Simulation summary

According to optB88-vdW, Ga replacing Sn (site 1 of 2) in SrCaSn2Te4 (space group No. 10) (1 in 8) (remark: doubtful: it includes the strain energy of another functional's geometry) has a substitution energy of 0.7 eV.
According to PET-OMAD-S (machine-learned potential), Ag replacing In in AuIn2 (space group No. 225) (1 in 16) has a substitution energy of 0.5 eV.
According to PET-OMat-S (machine-learned potential), W substituting for Ag in Ti2Ag (space group I4/mmm) (1 in 9) has a substitution energy of 1.3 eV.
At the DFT (PBEsol) level, Pb2TiSnO6 (space group No. 123) shows a bulk modulus of 177 GPa.
At the r2SCAN meta-GGA level, Cr replacing Ge in GeCu2O4 (space group No. 15) (1 in 4) shows a total magnetic moment per cell of 2 μB.
At the DFT (PBEsol) level, the (100) face of SrMg2Rh2 (space group No. 127) (3.9 Å film) shows a surface formation energy of 1.2 J m-2.
According to AM05, neutral Ta on the vanadium site in TaV2Mn3 (space group No. 123) (24-atom cell, from the pure elements) (remark: doubtful: it includes the strain energy of another functional's geometry) has a formation energy E_f of 0.1 eV.
According to HSE12, a (100) surface slab of MgZn3O4 (about 11 Å thick) has a valence band maximum below the vacuum level of 5.9 eV.
According to OFR2, In4AsSb3 (space group No. 121) has a ΔEf of -0.2 eV per atom.
According to r2SCAN+SOC, Ta replacing Nb (site 3 of 5) in Nb14VSn (space group No. 123) (1 in 28) has an electronic density of states near the Fermi level (within about 0.4 eV) of 1.106 states/eV per atom.
At the r2SCAN meta-GGA level, the (010) face of V4Rh (space group No. 12) (6.2 Å film) shows an electronic density of states near the Fermi level (within about 0.2 eV) of 1.110 states/eV per atom.
At the optPBE-vdW level, the (11-20) face of Ba2PtNi (space group No. 160) (4.3 Å film) shows a calculated energy band gap of 0.0 eV.